DFT results

crystal  space group  method  result
SnP2S6  R3  r2SCAN+rVV10  Sn-projected mean phonon frequency 128 cm-1; P-projected mean phonon frequency 406 cm-1; S-projected mean phonon frequency 246 cm-1
V4MgO9  P4/n  r2SCAN+U  Mg-projected mean phonon frequency 193 cm-1; V-projected mean phonon frequency 362 cm-1; O-projected mean phonon frequency 448 cm-1